Simulation summary

freestanding (-111)-oriented monoclinic HfO₂ (P21/c) thin film with a thickness of 6 cation layers, bare, doped with 2 Nd for Hf and 1 O vacancy per 44 Å² cell, dopants in the outermost cation layer
functional: r2SCAN on r2SCAN+rVV10 geometries
remark: not checked against measurements
solution energy (taking up hexagonal Nd2O3 and giving off monoclinic HfO2): -0.485 eV per Nd
E_vac offset change vs. undoped film (dopant-side face − far face): -1.42 eV

gas-phase reaction Al(CH3CH(CH2)CH3)Cl2 → AlHCl2 + CH3C(CH2)CH3
functional: ωB97M(2)//PBE0-D3(BJ)
remark: the same calculation in ωB97M-V missed its lab check
reaction enthalpy at 298 K: 114.5 kJ/mol

polar orthorhombic (Pca21) Hf0.5Zr0.5O2 with Gd on 12.5% of the cation sites, Ti on 6.25% of the cation sites and compensating vacancies on 3.12% of the O sites, stress-free, one quasi-random Hf13Zr13Gd4Ti2O62 cell, uniform polarization reversal with oxygen crossing the cation planes, through Pbcm
functional: r2SCAN+rVV10
remark: this method missed its lab check; the polar phase is strongly distorted; real films switch at far lower fields
intrinsic coercive field for forward switching, from the steepest slope of the energy path: 15.9 MV/cm
backward intrinsic coercive field (maximum-slope estimate from the switching path): 22.1 MV/cm

wurtzite GaN, (Sn_Ga + Vac_Ga) complex, charge -1, spin 1/2, about C1 symmetry, nucleus: Ga with 4 N at 1.92 to 1.95 Å, 1.93 Å from the atom with the most spin
functional: DD-PBE0 on HSE06 geometries
nuclear quadrupole coupling constant (NQCC) of gallium-69: -14.1 MHz
spin density integrated over the atom's Voronoi cell: -0.002 electrons

La,Y-codoped m-HfO₂ (P21/c), 6.25% La and 6.25% Y per cation site, compensating V_O on 3.12% of O sites, stress-free, one quasi-random Hf28La2Y2O62 cell
functional: r2SCAN meta-GGA
remark: not checked against measurements
one third of the trace of the optical dielectric tensor: 4.48

the reaction Mo((CH3)3CN)2(N(CH3)2)* → Mo((CH3)3CN)(N(CH3)2)* + (CH3)3CN* on Mo(321)
functional: rev-vdW-DF2
dTS(Mo-N), breaking bond: 3.24 Å
TS imaginary mode frequency with a frozen slab (absolute value): 71 cm⁻¹
net atomic Bader charges summed over the adsorbate in the transition state: -1.81 e
ZPE difference between transition state and initial state: -0.03 eV

polar Pca2₁ phase of Hf₀.₅Zr₀.₅O₂ with 3.12 cat.% Ba and compensating vacancies on 1.56% of O sites, stress-free, one quasi-random Zr16Hf15BaO63 cell, uniform polarization reversal with the polar and spacer layers swapping roles
functional: HSE06 on r2SCAN+rVV10 geometries
calculated E_gap (at the transition state): 5.45 eV

SiO₂ (amorphous, densified), one N2 molecule
functional: transition-state theory on r2SCAN+rVV10
remark: not checked against measurements; the glass is a bond-switching model; uncertain by an order of magnitude or more; a real film may be far more permeable
base-10 logarithm of the dilute-gas permeability P in mol/(m s Pa) at 25 °C, median across 5 cells: -50.8
base-10 logarithm of the dilute-gas permeability P in mol/(m s Pa) at 200 °C, median across 5 cells: -37.8
base-10 logarithm of the dilute-gas permeability P in mol/(m s Pa) at 400 °C, median across 5 cells: -31.1
base-10 logarithm of the dilute-gas permeability P in mol/(m s Pa) at 900 °C, median across 5 cells: -24.3

ZrO₂:Ti (12.5 cat%) in the monoclinic P21/c phase, clamped to the polar phase's (001) plane at 0% biaxial strain, in its own lowest orientation, one quasi-random Zr28Ti4O64 cell
functional: r2SCAN+rVV10
remark: not checked against measurements
smallest of the three pseudocubic lattice parameters: 5.017 Å
length of the middle pseudocubic axis: 5.234 Å
longest pseudocubic lattice parameter: 5.260 Å

SnO2 (P42/mnm) with Ce on 2.08% of the Sn sites (5.7×10²⁰ cm⁻³), periodic array of neutral dopants, at the undoped r2SCAN lattice, no spin-orbit coupling
functional: LAK on r2SCAN geometries
remark: not checked against measurements
number of itinerant carriers in the host bands per dopant: 0.00

the eighth transition state in the aqueous cleavage of the Si-N bond of Si(NH2)2F-NHSiH3 (a cluster model of silicon nitride) by F⁻, 6 further explicit waters, etchant at 1 mol/L, associative path; at this point: H transfer
functional: B3LYP-D4/C-PCM
Si–N_LG distance (LG: leaving group): 2.042 Å
imaginary frequency magnitude: 1010 cm⁻¹

c-BP, Zr_B defect, charge +1, Zr relaxed off the site, no free-carrier scattering, 1e20 defects/cm³, 300 K, relaxation-time approximation
functional: PBEsol (partly with r2SCAN force constants) + T-matrix and Boltzmann transport
remark: the same calculation in r2SCAN missed its lab check on dopants that give free carriers; from a small supercell, whose images affect the defect strongly
phonon frequency at 50% thermal conductivity accumulation: 2.6 THz
phonon MFP Λ at κ_cum/κL = 50%: 540 nm

elementary step CH₂CHCHCH₂O* + O* → CH₂CHCHCHO* + OH* on Ir(211)
functional: optB88-vdW//rev-vdW-DF2
remark: the same calculation in rev-vdW-DF2 missed its lab check
reaction barrier referenced to the separately adsorbed reactants: 2.29 eV

gas-phase ion-pair formation e⁻ + Ti(NH2)(NMe2) → Ti(NH2)⁺ + NMe2⁻ + e⁻
functional: ωB97M-V//ωB97X-D3(BJ)
remark: not checked against measurements; unsure, as CCSD(T) disagrees; a structure keeps a stray imaginary mode
0 K thermochemical threshold energy: 9.16 eV

reaction Ru(C6H6)(chd)* → Ru(cyclo[CH2CHCHCHCHCH])(C6H6)* + H* on Ru(10-15), chd: 1,3-cyclohexadiene
functional: r2SCAN+rVV10//rev-vdW-DF2
remark: the same calculation in rev-vdW-DF2 missed its lab check; DFT didn't follow the whole path
reaction barrier measured from the adsorbed reactant: 0.41 eV
transition-state energy relative to the gas-phase reactant: -4.27 eV

Si(100) (2×1) reconstructed surface with every dimer atom capped by one H, reaction Si-H* + Si(nPr)(OMe)3 → Si-OMe* + SiH(nPr)(OMe)2 (Si(nPr)(OMe)3 = trimethoxy(propyl)silane), 1.18 nm² cell, gas at 10 Pa
functional: transition-state theory on ωB97M-V//r2SCAN+rVV10
remark: r2SCAN+rVV10 missed its lab check on sticking probabilities
log10(r_net / s⁻¹) per site at 150 °C, competing reactions neglected: -14.2
log10(r_net / s⁻¹) per site at 250 °C, competing reactions neglected: -12.3
log10(r_net / s⁻¹) per site at 350 °C, competing reactions neglected: -11.0
log10(r_net / s⁻¹) per site at 450 °C, competing reactions neglected: -10.1